DFT results

Formula & Space group & Method & Result \\
\hline
Ca6In2O & Fm-3m & r²SCAN & elastic constant (C11) 39.6 GPa; elastic constant (C12) 35.5 GPa; elastic constant (C44) 33.8 GPa \\
Pd2Ag & I4/mmm & r²SCAN & elastic constant (C11) 252 GPa; elastic constant (C12) 81.2 GPa; elastic constant (C13) 131 GPa; elastic constant (C33) 194 GPa; elastic constant (C44) 69.4 GPa; elastic constant (C66) 26.7 GPa \\
C2H10Cr2N2O7 & C2/c & r2SCAN+U+rVV10 & elastic constant (C46) 1.2 GPa \\
Ru (ruthenium) & R-3m & r²SCAN & elastic constant (C11) 617 GPa; elastic constant (C12) 200 GPa; elastic constant (C13) 177 GPa; elastic constant (C33) 688 GPa; elastic constant (C44) 173 GPa; elastic constant (C14) 25.0 GPa \\
La2PtSi & Amm2 & r²SCAN & elastic constant (C11) 112 GPa; elastic constant (C12) 59.7 GPa; elastic constant (C13) 50.6 GPa; elastic constant (C22) 118 GPa; elastic constant (C23) 64.4 GPa; elastic constant (C33) 79.4 GPa \\
Sc8RhGa2 & C2/m & r²SCAN & elastic constant (C11) 109 GPa; elastic constant (C12) 54.7 GPa; elastic constant (C13) 51.1 GPa; elastic constant (C22) 112 GPa; elastic constant (C23) 70.7 GPa; elastic constant (C33) 97.4 GPa \\
Rb2PbThSe4 & P2/m & r2SCAN+rVV10 & elastic constant (C44) 23.1 GPa; elastic constant (C55) 22.2 GPa; elastic constant (C66) 23.4 GPa; elastic constant (C15) -9.1 GPa; elastic constant (C25) 10.3 GPa; elastic constant (C35) -0.5 GPa \\
VW4O12 & Fmmm & r2SCAN+U & elastic constant (C44) 162 GPa; elastic constant (C55) 83.9 GPa; elastic constant (C66) 80.3 GPa \\
Sr4CoNbO8 & Cmmm & r2SCAN+U & elastic constant (C44) 71.1 GPa; elastic constant (C55) 104 GPa; elastic constant (C66) 69.7 GPa \\
Fe2VS4 & Cm & r²SCAN & elastic constant (C11) 134 GPa; elastic constant (C12) 45.6 GPa; elastic constant (C13) 42.8 GPa; elastic constant (C22) 124 GPa; elastic constant (C23) 51.2 GPa; elastic constant (C33) 139 GPa \\
ScNi4Zn2 & I4/mmm & r²SCAN & elastic constant (C11) 196 GPa; elastic constant (C12) 166 GPa; elastic constant (C13) 104 GPa; elastic constant (C33) 250 GPa; elastic constant (C44) 47.8 GPa; elastic constant (C66) 64.8 GPa \\
Ca3Pt4Zn4 & Immm & r²SCAN & elastic constant (C11) 136 GPa; elastic constant (C12) 87.4 GPa; elastic constant (C13) 67.7 GPa; elastic constant (C22) 122 GPa; elastic constant (C23) 74.1 GPa; elastic constant (C33) 147 GPa \\
FeVO3 & P21/c & r2SCAN+U & elastic constant (C11) 232 GPa; elastic constant (C12) 110 GPa; elastic constant (C13) 129 GPa; elastic constant (C22) 270 GPa; elastic constant (C23) 120 GPa; elastic constant (C33) 289 GPa \\
C12H12ClNO3 & P-1 & r2SCAN+rVV10 & elastic constant (C11) 25.3 GPa; elastic constant (C12) 6.5 GPa; elastic constant (C13) 12.0 GPa; elastic constant (C22) 16.8 GPa; elastic constant (C23) 7.3 GPa; elastic constant (C33) 49.5 GPa \\
α-thorium dicarbide & - & r²SCAN & elastic constant (C46) 32.2 GPa \\
Nb4Mn2In5 & P2/m & r²SCAN & elastic constant (C11) 187 GPa; elastic constant (C12) 63.6 GPa; elastic constant (C13) 63.6 GPa; elastic constant (C22) 175 GPa; elastic constant (C23) 73.2 GPa; elastic constant (C33) 202 GPa \\